DFT results

Compound  Space group  System  Functional  Remark  Result
ZrNi3Si2  C2/m  -  GGA-PBEsol  -  DOS within ~0.4 eV of EF 0.572 states/eV per atom
scheelite-type YVO4  I41/a  -  GGA-PBEsol  doubtful  average electron effective mass 2.96 mₑ
CrMoF6  R-3  -  r²SCAN  -  largest on-site spin moment 2.830 Bohr magnetons
Rh6Pt  C2/m  -  GFN1-xTB (tight binding)  -  volume 15 Å³/atom
Ac2SeH4  R-3m  on the lattice of Ac2SH4  HSE  -  B0 77 GPa
YMnFeGe2  I-4m2  -  HISS  -  magnetic moment 1.2 Bohr magnetons per atom
FeSbTe  P21/c  -  GGA-PBEsol  doubtful  average electron effective mass 1.74 mₑ
MnFe6Ge6  P6/mmm  -  PBEsol+DMFT  -  long-time d-shell moment in the paramagnet (maximum over sites) 3.648 Bohr magnetons; max. instantaneous d moment 3.772 Bohr magnetons
CoInAlSe4  I-4  -  SevenNet-0 (machine-learned potential)  -  elastic stiffness constant C44 19.33 GPa; Poisson's ratio (Voigt–Reuss–Hill average) 0.265; longitudinal wave velocity of the polycrystalline aggregate 3.182 km s⁻¹; transverse wave speed cT in a polycrystalline solid 1.800 km s⁻¹; θD from elastic constants 201.2 K
Zr10CrW  P-1  +0.8% biaxial strain in the (001) plane  r²SCAN  -  DOS within ~0.4 eV of EF 1.278 states/eV per atom; elastic strain energy 1.493 meV/atom; average of the two in-plane principal stresses (tension taken as positive) 1.252 GPa
LiBi4Nb3O14  C2/c  +4.5% shear strain between [001] and [010]  HSE  -  mean nearest-neighbour (NN) spacing 1.974 Å; distance from niobium to the closest atom in its first coordination shell 1.849 Å; largest Nb–ligand distance in the first coordination shell 2.236 Å
Ti2ZrCo3  P4/mmm  on the lattice of Hf2ZrCo3  N12  -  DOS within ~0.2 eV of EF 1.199 states/eV per atom; spin polarization near the Fermi level -5.79 %; largest on-site spin moment 0.804 Bohr magnetons; magnetocrystalline anisotropy per atom (positive favours an easy axis over an easy plane) -0.009 meV/atom; magnetocrystalline anisotropy energy density (positive for an easy axis) -0.100 MJ/m³; local orbital moment on the most magnetic species 0.041 Bohr magnetons